First-principles data

fluorine at the Σ5 (310)[001] symmetric tilt grain boundary in bcc molybdenum, one impurity atom per 0.78 nm² by RPBE (remark: only its sign in r2SCAN was checked against measurements) → change in ideal work of separation per segregant atom, Rice-Wang thermodynamic model, segregant remaining at its as-fractured site (negative if embrittling) -3.51 eV